DFT results

crystal & symmetry & system & theory & remark & defect formation energy [eV] \\
\hline
La$_3$TlC (lanthanum thallium carbide) & Pm-3m & point defect V$_{\mathrm{C}}^{0}$, 35-atom cell, chemical potentials of the pure elements & GGA-PBEsol & - & -0.53 \\
intermetallic Sr$_3$CaAg$_4$ & P4/mmm & point defect V$_{\mathrm{Sr}}^{0}$ (site 2 of 3), 32-atom cell, chemical potentials of the pure elements & GGA-PBEsol & - & 1.53 \\
intermetallic Pd$_3$Cu$_{13}$ & Amm2 & point defect Pd$_{\mathrm{Cu}}^{0}$ (site 6 of 7), Pd-rich case, periodic cell with 32 atoms & HSE & doubtful: it includes the strain energy of another functional's geometry & -0.22 \\
CsHSe & P-1 & point defect H$_{\mathrm{i}}^{0}$, 36-atom cell, chemical potentials of the pure elements & HSE & doubtful: it includes the strain energy of another functional's geometry & 1.55 \\
Hf$_3$Zr$_2$S$_6$Se$_4$ & P3m1 & point defect V$_{\mathrm{Hf}}^{0}$ (next to 6 Se), 45-atom cell, chemical potentials of the pure elements & r2SCAN+rVV10 & doubtful: it includes the strain energy of another functional's geometry & 8.13 \\
intermetallic Hf$_2$Fe$_3$Sn & P6$_3$/mmc & point defect V$_{\mathrm{Sn}}^{0}$, 36-atom cell, chemical potentials of the pure elements & GGA-PBEsol & - & 3.37 \\
Cd$_2$Sn$_2$PSb$_3$ & C2 & point defect V$_{\mathrm{Cd}}^{0}$, 32-atom cell, chemical potentials of the pure elements & rev-vdW-DF2 & doubtful: it includes the strain energy of another functional's geometry & 1.01 \\
In5GaAs6 & P3m1 & neutral In vacancy (site 4 of 5), 36-atom cell, from the pure elements & r²SCAN & doubtful & 3.71 \\
VPd$_6$Sb (vanadium palladium antimonide) & P4/mmm & point defect v$_{\mathrm{Pd}}^{0}$ (next to 8 Pd and 4 Sb), 32-atom cell, chemical potentials of the pure elements & r2SCAN+D3(BJ)-ATM & doubtful: it includes the strain energy of another functional's geometry & 0.98 \\
Al$_7$P$_4$Sb$_3$ & R3 & point defect P$_{\mathrm{Sb}}^{0}$, 42-atom cell, chemical potentials of the pure elements & DFT-LDA & doubtful: it includes the strain energy of another functional's geometry & -0.65 \\
CsKIn$_2$I$_4$ (cesium potassium indium iodide) & P2/m & point defect V$_{\mathrm{In}}^{0}$ (site 1 of 2), 32-atom cell, chemical potentials of the pure elements & DFT-LDA & doubtful & 0.82 \\
HgZnSTe & P3m1 & point defect V$_{\mathrm{Zn}}^{0}$ (site 1 of 3), 36-atom cell, chemical potentials of the pure elements & GGA-PBEsol & - & 2.25 \\
intermetallic Ca$_2$Cu$_4$Zn$_3$Al & P-4m2 & point defect Cu$_{\mathrm{Zn}}^{0}$ (4-fold site), 30-atom cell, chemical potentials of the pure elements & optPBE-vdW & doubtful: it includes the strain energy of another functional's geometry & 0.22 \\
intermetallic Pd$_{13}$Cu$_3$ & Amm2 & point defect V$_{\mathrm{Cu}}^{0}$ (next to 1 Cu and 11 Pd), Pd-rich case, periodic cell with 32 atoms & r²SCAN & - & 1.25 \\
intermetallic CaFeSn$_3$ & I4mm & point defect V$_{\mathrm{Fe}}^{0}$, 25-atom cell, chemical potentials of the pure elements & DFT-LDA & doubtful: it includes the strain energy of another functional's geometry & 0.07 \\
Pt12PdIn3 & P4/mmm & neutral Pd-on-In antisite (site 2 of 2), 32-atom cell, from the pure elements & r²SCAN & - & 1.52 \\
BaSr$_2$InO (barium strontium indium oxide) & P4/mmm & point defect V$_{\mathrm{O}}^{0}$, 30-atom cell, chemical potentials of the pure elements & GGA-PBEsol & - & 6.14 \\
CdAl$_4$P$_4$Se & R3m & point defect Al$_{\mathrm{P}}^{0}$ (site 1 of 4), 40-atom cell, chemical potentials of the pure elements & PET-OMat-S (machine-learned potential) & - & 3.44 \\
K$_2$SrSnBr$_6$ (potassium strontium tin bromide) & R3 & point defect K$_{\mathrm{i}}^{0}$, 30-atom cell, chemical potentials of the pure elements & DFT-LDA & doubtful: it includes the strain energy of another functional's geometry & -0.45 \\
Y3Pd12Bi & P4/mmm & neutral Y interstitial, 32-atom cell, from the pure elements & PET-OMat-S (machine-learned potential) & - & 4.08 \\
intermetallic Ca$_3$Ni$_8$In & R3m & point defect V$_{\mathrm{Ni}}^{0}$ (site 1 of 4), 36-atom cell, chemical potentials of the pure elements & r²SCAN & - & 1.20 \\
intermetallic Ni$_2$AgAl$_3$ & P3m1 & point defect Ni$_{\mathrm{Ag}}^{0}$, 24-atom cell, chemical potentials of the pure elements & HSE & doubtful: it includes the strain energy of another functional's geometry & -0.15 \\
Sc6RuP2 & P31m & neutral Sc vacancy (12-fold site), 27-atom cell, from the pure elements & PET-MAD-S 1.6 (machine-learned potential) & - & 1.67 \\
Ga$_3$N$_2$P & R3 & point defect V$_{\mathrm{N}}^{0}$ (site 2 of 2), 24-atom cell, chemical potentials of the pure elements & r2SCAN+D3(BJ)-ATM & - & 2.38 \\